Simulation summary

| compound | space group | case | functional | remark | substitution energy [eV] |
|---|---|---|---|---|---|
| PtNi$_3$GeSi$_3$ | R3 | platinum-site palladium (PdPt), site fraction 1/4 | OFR2 | doubtful: it includes the strain energy of another functional's geometry | 0.03 |
| Mo3S3I | R-3 | Te substituting for I, 1 in 4 | DFT (PBEsol) | - | 0.70 |
| Sc$_2$CrC$_2$ | C2/m | scandium-site titanium (TiSc) (4-fold site), site fraction 1/12 | r2SCAN meta-GGA | - | -0.11 |
| In$_6$P$_2$As$_3$Sb | P3m1 | phosphorus-site nitrogen (NP) (site 1 of 2), site fraction 1/6 | DFT-LDA | doubtful: it includes the strain energy of another functional's geometry | 1.14 |
| Sc4AsS2 | P21/m | Si substituting for As, 1 in 4 | SevenNet-0 (machine-learned potential) | - | 0.19 |
| Mg$_2$SiO$_4$ | Fd$\bar{3}$m | magnesium-site lead (PbMg), site fraction 1/8 | r2SCAN meta-GGA | - | 7.16 |
| InAl3PAs3 | Pmm2 | Zn substituting for In, 1 in 4 | vdW-DF-C09 | doubtful: it includes the strain energy of another functional's geometry | 0.59 |
| Y$_5$Ge$_3$ | P6$_3$/mcm | germanium-site gold (AuGe), site fraction 1/12 | HSE06 hybrid DFT | doubtful: it includes the strain energy of another functional's geometry | 1.06 |
| Hf3AlN | Cmcm | Ta substituting for Hf (15-fold site), 1 in 18 | HSE06 hybrid DFT | - | 0.51 |
| SnAs | - | P substituting for As in a sheet, 1 in 18 | PET-OMAD-S (machine-learned potential) | - | 0.15 |
| Li$_2$O | Pnma | lithium-site cadmium (CdLi) (3-fold site), site fraction 1/32 | r2SCAN meta-GGA | - | 4.96 |
| Sc$_3$BPb | R$\bar{3}$m | lead-site arsenic (AsPb), site fraction 1/7 | DFT (PBEsol) | - | -0.40 |
| SiSn | F-43m | Ga substituting for Sn, 1 in 16 | vdW-DF-cx | doubtful: it includes the strain energy of another functional's geometry | -0.07 |
| Cd$_2$HgSe$_2$Te | Imm2 | tellurium-site sulfur (STe), site fraction 1/5 | r²SCAN+D4 | - | -0.44 |
| CdZn$_5$Se$_6$ | C222 | zinc-site iron (FeZn) (site 1 of 3), site fraction 1/10 | HSE06 hybrid DFT | doubtful: it includes the strain energy of another functional's geometry | 0.36 |
| Ge$_7$Si$_3$ | I$\bar{4}$m2 | germanium-site antimony (SbGe) (site 3 of 4), site fraction 1/21 | DFT (PBEsol) | - | 0.97 |
| AgAlSe$_2$ | P$\bar{4}$m2 | silver-site lead (PbAg), site fraction 1/8 | DFT (PBEsol) | - | 1.41 |
| RbCN5O2 | P1 | Ba substituting for Rb, 1 in 4 | AM05 | doubtful: it includes the strain energy of another functional's geometry | -2.23 |
| D03-ordered Fe$_3$Al | - | iron-site iridium (IrFe) (next to 8 Fe), site fraction 1/24 | MACE-MPA-0 (machine-learned potential) | - | 0.28 |
| Ca$_2$PtAu | Amm2 | platinum-site palladium (PdPt), site fraction 1/6 | SevenNet-0 (machine-learned potential) | - | 0.32 |
| Pd3Se2 | Cmcm | Cl substituting for Se (8-fold site), 1 in 12 | optB86b-vdW | doubtful: it includes the strain energy of another functional's geometry | 0.22 |
| Nb$_5$Se$_4$ | I4/m | niobium-site silver (AgNb) (7-fold site), site fraction 1/15 | DFT (PBEsol) | - | 1.65 |
| delafossite CuInO$_2$ | R$\bar{3}$m | copper-site iridium (IrCu), site fraction 1/13 | HSE06 hybrid DFT | doubtful: it includes the strain energy of another functional's geometry | 2.72 |
| Zr$_5$CuSb$_3$ | P6$_3$/mcm | zirconium-site sodium (NaZr) (8-fold site), site fraction 1/20 | PET-MAD-S 1.6 (machine-learned potential) | - | 1.30 |
| Nb5Te4 | I4/m | La substituting for Nb (12-fold site), 1 in 15 | r²SCAN+SOC | doubtful: it includes the strain energy of another functional's geometry | 1.54 |
| Y$_2$AuIn$_8$ | Cmmm | yttrium-site zirconium (ZrY), site fraction 1/6 | r2SCAN meta-GGA | doubtful | 1.28 |
| Sn$_2$Ge$_3$ | Cm | tin-site bismuth (BiSn) (site 1 of 4), site fraction 1/12 | r2SCAN meta-GGA | - | 0.92 |
| Sr$_3$ScIn$_{12}$ | P4/mmm | indium-site cadmium (CdIn) (site 3 of 5), site fraction 1/24 | PET-OMAD-S (machine-learned potential) | - | 0.19 |
| Cd5Zn3S8 | P3m1 | In substituting for Cd (site 2 of 5), 1 in 15 | DFT (PBEsol) | - | 0.93 |
| Ba$_2$SrGa | P4/mmm | barium-site lanthanum (LaBa), site fraction 1/16 | r²SCAN+SOC | doubtful: it includes the strain energy of another functional's geometry | 0.03 |
| 4H-ZnS | - | zinc-site tin (SnZn) (site 2 of 2), site fraction 1/16 | r2SCAN meta-GGA | - | 2.76 |
| WRh$_3$ | P6$_3$/mmc | rhodium-site zinc (ZnRh), site fraction 1/18 | PET-OMat-S (machine-learned potential) | - | 0.59 |